DFT results

crystal  space group  system  functional  remark  result  expt.
chalcopyrite silver aluminium diselenide  I-42d, tetragonal  -  HSE  -  calculated bandgap 2.3 eV  band gap = 2.55 eV (chalcopyrite)
Cu2HgS2SeSiTe  Cm, monoclinic  uniaxial [001] strain of +1%  HSE  -  a-axis lattice constant 8.171 Å; b 8.028 Å; c lattice constant 6.822 Å; ρ_calc 5.767 g/cm³; mean distance to the closest neighbouring atom 2.320 Å; minimum first-shell distance around S 2.149 Å  -
C20H16Br4FeS8Se8  P-1  -1% uniaxial strain along [010]  SOGGA  -  calculated bandgap 0.0 eV  -
AsAuC2Hf4  P-6m2, hexagonal  -  r²SCAN  -  ρ_calc 13.08 g/cm³; mean distance to the closest neighbouring atom 2.431 Å; a-axis lattice constant 3.364 Å; c lattice constant 13.08 Å; ⟨dNN⟩ (Hf site, 3-fold coordination) 2.310 Å  -
Fe5Ga7  I4mm, tetragonal  -  r²SCAN  -  E_f 0.0 eV/atom  -
Hf2OsAl3  P63/mmc  -  rSCAN  -  cell volume per atom 17 A^3/atom  -
Nb7Ni  I4/mmm, tetragonal  -  MACE-MPA-0 (machine-learned potential)  without LO-TO splitting  maximum zone-center phonon frequency (no LO-TO splitting) 200 cm^-1  -
SnGe2C3Si2  P1  -1.2% biaxial strain in the (001) plane  r²SCAN  -  energy relative to the unstrained structure 3.654 meV atom⁻¹; mean biaxial stress (tension positive) -3.376 GPa  -
BiRhS  P213, cubic  at 3 GPa  GGA-PBEsol  -  conduction-band effective mass 0.45 mₑ  -
C2I6La6Si  C2/m, monoclinic  -  HSE12  -  calculated minimum direct band gap 1.073 eV  -
CrMg2N4Ta  P2/m, monoclinic  uniaxial [100] strain of +1.5%  GGA-PBEsol  -  cell volume per atom 10 A^3/atom  -
Co4Cu3  I4/mmm, tetragonal  -  PET-OMat-S (machine-learned potential)  -  E_f 0.1 eV/atom  -